DFT results

With DD-r2SCAN, we obtain for substitutional Mg on the Zn site paired with a vacancy on the O sublattice in InGaZnO4 (space group P2/m, #10) (cation-ordered model, O sublattice site surrounded by 3 In + 1 Zn at 2.12 Å on average, spin moment 1 μB at charge +1 and 0 μB at charge 0, higher-energy local minimum at charge 0) (remark: one charge is never the lowest (negative U); the pair isn't bound at some charges) a mass-weighted structural difference ΔQ = (Σ m_i ΔR_i²)^½ between charge states +1 and 0 of 3.73 amu^½ Å and a ΔR_max between charge states +1 and 0 of 0.18 Å.
Calculations on the reaction O-[C3H9Si]* + RuCp2 → O-Ru(C5H5)* + [C3H9Si]C5H5 (RuCp2 = bis(cyclopentadienyl)ruthenium) at a full inhibitor layer of (dimethylamino)trimethylsilane (bound by SiMe3(NMe2) + H* → SiC3H9* + C2H7N; 2.8 per nm²), less one molecule per cell, on amorphous SiO2 with 4.1 OH per nm² (1.45 nm² cell) with HSE06-D3(BJ)//r2SCAN+rVV10 (remark: not checked against measurements; one patch of a glass that a learned potential made; the slab has a lower form) yield a reaction energy from the separated reactants to the adsorbed products of 2.33 eV and a reaction energy between isolated reactants and isolated products of 3.31 eV.